Within B3LYP-D4/C-PCM with no outer waters, aqueous [RuF4(OH)(H2O)]²⁻ (octahedral, doublet) is found to have an oxygen–hydrogen bond length for the most positive hydrogen of 0.972 angstrom, a ZPE of 117.2 kJ mol⁻¹ and a CN(Ru) of 6.
aqueous [Ni(NH2OH)(H2O)5]²⁺ (octahedral, triplet, ligand bound by 1 amine N, protonated at O on N; ligand, in any protonation state: hydroxylamine) was studied in B3LYP-D4/C-PCM with no outer waters, where its oxygen–hydrogen bond length for the most positive hydrogen equals 0.972 angstrom, its ZPE equals 439.4 kJ mol⁻¹ and its CN(Ni) equals 6.
Within B3LYP-D4/C-PCM with no outer waters, the aqueous [Ta(C2O4)(OH)4]⁻ ion (distorted octahedral, singlet, ligand bound by 2 carboxyl O; ligand, in any protonation state: oxalate) is found to have an oxygen–hydrogen bond length for the most positive hydrogen of 0.969 angstrom, a ZPE of 202.5 kJ mol⁻¹ and a CN(Ta) of 6.
the [Ru(C7H5O2)(H2O)5]2+ cation in aqueous media (octahedral, doublet, ligand bound by 1 carboxyl O; ligand, in any protonation state: benzoate) was studied in B3LYP-D4/C-PCM with no outer waters, where its oxygen–hydrogen bond length for the most positive hydrogen equals 0.975 angstrom, its ZPE equals 613.6 kJ mol⁻¹ and its CN(Ru) equals 6.
aqueous-phase [Ba(C2H4NO2)(H2O)8]+ (distorted tricapped trigonal prismatic, singlet, ligand bound by 1 carboxyl O; ligand, in any protonation state: glycinate) was studied in B3LYP-D4/C-PCM with no outer waters, where its oxygen–hydrogen bond length for the most positive hydrogen equals 0.970 angstrom, its ZPE equals 674.4 kJ mol⁻¹ and its CN(Ba) equals 9.
C2H8O7P2(aq) (singlet, closed by a hydrogen bond from an acidic OH to another of its oxygens, protonated at alcohol O and phosphoryl O ×4; ligand, in any protonation state: 1-hydroxyethane-1,1-diphosphonate) was studied in B3LYP-D4/C-PCM with no outer waters, where its oxygen–hydrogen bond length for the most positive hydrogen equals 0.976 angstrom and its ZPE equals 336.8 kJ mol⁻¹.
Within B3LYP-D4/C-PCM with no outer waters, aqueous [Ru(C3H4N2)(H2O)5]³⁺ (octahedral, doublet, ligand bound by 1 ring N, protonated at ring N; ligand, in any protonation state: pyrazole) is found to have an oxygen–hydrogen bond length for the most positive hydrogen of 0.975 angstrom, a ZPE of 534.7 kJ mol⁻¹ and a CN(Ru) of 6.
Within B3LYP-D4/C-PCM with no outer waters, the [Ru(HO2)(H2O)5]2+ cation in aqueous media (octahedral, doublet, ligand bound by 1 O, protonated at O; ligand, in any protonation state: peroxide) is found to have an oxygen–hydrogen bond length for the most positive hydrogen of 0.974 angstrom, a ZPE of 381.4 kJ mol⁻¹ and a CN(Ru) of 6.
the water-solvated [CrF(OH)2(H2O)3] complex (oct., spin mult. 4) was studied in B3LYP-D4/C-PCM with no outer waters, where its oxygen–hydrogen bond length for the most positive hydrogen equals 0.972 angstrom, its ZPE equals 267.5 kJ mol⁻¹ and its CN(Cr) equals 6.
the water-solvated [Cu(H3SiO4)2(H2O)4] complex (octahedral, doublet, ligand bound by 2 O, protonated at O ×6; ligand, in any protonation state: silicate) was studied in B3LYP-D4/C-PCM with no outer waters, where its oxygen–hydrogen bond length for the most positive hydrogen equals 0.971 angstrom, its ZPE equals 507.2 kJ mol⁻¹ and its CN(Cu) equals 6.
Within B3LYP-D4/C-PCM with no outer waters, aqueous-phase [Ca(H2PO4)(H2O)7]+ (dodecahedral, singlet, ligand bound by 1 phosphoryl O, protonated at phosphoryl O ×2; ligand, in any protonation state: phosphate) is found to have an oxygen–hydrogen bond length for the most positive hydrogen of 0.973 angstrom, a ZPE of 538.6 kJ mol⁻¹ and a CN(Ca) of 8.
Within B3LYP-D4/C-PCM with no outer waters, Ru(C2H3N)(H2O)5³⁺ (aq) (octahedral, doublet, ligand bound by 1 N; ligand, in any protonation state: acetonitrile) is found to have an oxygen–hydrogen bond length for the most positive hydrogen of 0.975 angstrom, a ZPE of 463.6 kJ mol⁻¹ and a CN(Ru) of 6.
Within B3LYP-D4/C-PCM with no outer waters, the [CeO(H2O)6]2+ cation in aqueous media (pentagonal-bipyramidal environment, total spin 0) is found to have an oxygen–hydrogen bond length for the most positive hydrogen of 0.971 angstrom, a ZPE of 374.8 kJ mol⁻¹ and a CN(Ce) of 7.
Within B3LYP-D4/C-PCM with no outer waters, aqueous [Mn(C2O4)(H2O)4] (octahedral, sextet, ligand bound by 2 carboxyl O; ligand, in any protonation state: oxalate) is found to have an oxygen–hydrogen bond length for the most positive hydrogen of 0.971 angstrom, a ZPE of 316.5 kJ mol⁻¹ and a CN(Mn) of 6.
[Al(C10H12N2O8)(OH)]2− in water (octahedral, singlet, ligand bound by 2 amine N and 3 carboxyl O; ligand, in any protonation state: ethylenediaminetetraacetate) was studied in B3LYP-D4/C-PCM with no outer waters, where its oxygen–hydrogen bond length for the most positive hydrogen equals 0.965 angstrom, its ZPE equals 666.3 kJ mol⁻¹ and its CN(Al) equals 6.
Within B3LYP-D4/C-PCM with no outer waters, aqueous C8H5O4⁻ (singlet, protonated at carboxyl O; ligand, in any protonation state: phthalate) is found to have an oxygen–hydrogen bond length for the most positive hydrogen of 0.976 angstrom and a ZPE of 306.9 kJ mol⁻¹.
Within B3LYP-D4/C-PCM with no outer waters, aqueous-phase [Al(H3SiO4)2(H2O)4]+ (octahedral, singlet, ligand bound by 2 O, protonated at O ×6; ligand, in any protonation state: silicate) is found to have an oxygen–hydrogen bond length for the most positive hydrogen of 0.971 angstrom, a ZPE of 521.7 kJ mol⁻¹ and a CN(Al) of 6.
aqueous-phase [Ru(SO4)(H2O)5]+ (octahedral, doublet, ligand bound by 1 sulfuryl O; ligand, in any protonation state: sulfate) was studied in B3LYP-D4/C-PCM with no outer waters, where its oxygen–hydrogen bond length for the most positive hydrogen equals 0.974 angstrom, its ZPE equals 384.9 kJ mol⁻¹ and its CN(Ru) equals 6.
the water-solvated [TaO(C4H5O4)(OH)2(H2O)2] complex (distorted octahedral, singlet, ligand bound by 1 carboxyl O, protonated at carboxyl O; ligand, in any protonation state: succinate) was studied in B3LYP-D4/C-PCM with no outer waters, where its oxygen–hydrogen bond length for the most positive hydrogen equals 0.971 angstrom, its ZPE equals 456.0 kJ mol⁻¹ and its CN(Ta) equals 6.
aqueous [Ru(H2NSO3)(H2O)5]²⁺ (octahedral, doublet, ligand bound by 1 amide N; ligand, in any protonation state: sulfamate) was studied in B3LYP-D4/C-PCM with no outer waters, where its oxygen–hydrogen bond length for the most positive hydrogen equals 0.975 angstrom, its ZPE equals 454.2 kJ mol⁻¹ and its CN(Ru) equals 6.
aqueous-phase [Cu(CHO2)(H2O)5]+ (octahedral, doublet, ligand bound by 1 carboxyl O; ligand, in any protonation state: formate) was studied in B3LYP-D4/C-PCM with no outer waters, where its oxygen–hydrogen bond length for the most positive hydrogen equals 0.972 angstrom, its ZPE equals 380.2 kJ mol⁻¹ and its CN(Cu) equals 6.
the [Ga(CH3S)(H2O)5]2+ cation in aqueous media (octahedral, singlet, ligand bound by 1 thiol S; ligand, in any protonation state: methanethiolate) was studied in B3LYP-D4/C-PCM with no outer waters, where its oxygen–hydrogen bond length for the most positive hydrogen equals 0.973 angstrom, its ZPE equals 431.6 kJ mol⁻¹ and its CN(Ga) equals 6.
aqueous [Fe(H2P2O7)(H2O)4]⁺ (octahedral, sextet, ligand bound by 2 phosphoryl O, protonated at phosphoryl O ×2; ligand, in any protonation state: pyrophosphate) was studied in B3LYP-D4/C-PCM with no outer waters, where its oxygen–hydrogen bond length for the most positive hydrogen equals 0.973 angstrom, its ZPE equals 401.5 kJ mol⁻¹ and its CN(Fe) equals 6.
aqueous [Al(OH)(H2O)5]²⁺ (octahedral, singlet) was studied in B3LYP-D4/C-PCM with no outer waters, where its oxygen–hydrogen bond length for the most positive hydrogen equals 0.972 angstrom, its ZPE equals 368.6 kJ mol⁻¹ and its CN(Al) equals 6.
the water-solvated [SiF4(H2O)2] complex (octahedral, S = 0) was studied in B3LYP-D4/C-PCM with no outer waters, where its oxygen–hydrogen bond length for the most positive hydrogen equals 0.974 angstrom, its ZPE equals 165.5 kJ mol⁻¹ and its CN(Si) equals 6.
the [Fe(NH3)(H2O)5]2+ cation in aqueous media (oct., mult. = 5) was studied in B3LYP-D4/C-PCM with no outer waters, where its oxygen–hydrogen bond length for the most positive hydrogen equals 0.971 angstrom, its ZPE equals 416.2 kJ mol⁻¹ and its CN(Fe) equals 6.
Within B3LYP-D4/C-PCM with no outer waters, Cr(NH3)2(H2O)4³⁺ (aq) (oct., spin mult. 4) is found to have an oxygen–hydrogen bond length for the most positive hydrogen of 0.975 angstrom, a ZPE of 472.1 kJ mol⁻¹ and a CN(Cr) of 6.
Within B3LYP-D4/C-PCM with no outer waters, aqueous-phase [Fe(C4H5NO4)(H2O)3]+ (octahedral, sextet, ligand bound by 1 amine N and 2 carboxyl O; ligand, in any protonation state: L-aspartate) is found to have an oxygen–hydrogen bond length for the most positive hydrogen of 0.973 angstrom, a ZPE of 461.9 kJ mol⁻¹ and a CN(Fe) of 6.
Within B3LYP-D4/C-PCM with no outer waters, the water-solvated [Ni(C2H2O2S)(H2O)4] complex (octahedral, triplet, ligand bound by 1 carboxyl O and 1 thiol S; ligand, in any protonation state: thioglycolate) is found to have an oxygen–hydrogen bond length for the most positive hydrogen of 0.971 angstrom, a ZPE of 367.3 kJ mol⁻¹ and a CN(Ni) of 6.
aqueous [Zn(C2H3O2)(H2O)5]⁺ (octahedral, singlet, ligand bound by 1 carboxyl O; ligand, in any protonation state: acetate) was studied in B3LYP-D4/C-PCM with no outer waters, where its oxygen–hydrogen bond length for the most positive hydrogen equals 0.971 angstrom, its ZPE equals 452.1 kJ mol⁻¹ and its CN(Zn) equals 6.
aqueous-phase [Hg(C2H3O2)(H2O)3]+ (roughly trigonal bipyramidal, singlet, ligand bound by 2 carboxyl O; ligand, in any protonation state: acetate) was studied in B3LYP-D4/C-PCM with no outer waters, where its oxygen–hydrogen bond length for the most positive hydrogen equals 0.973 angstrom, its ZPE equals 321.1 kJ mol⁻¹ and its CN(Hg) equals 5.
the water-solvated [Al(OH)3(H2O)2] complex (TBP geometry, singlet) was studied in B3LYP-D4/C-PCM with no outer waters, where its oxygen–hydrogen bond length for the most positive hydrogen equals 0.972 angstrom, its ZPE equals 235.2 kJ mol⁻¹ and its CN(Al) equals 5.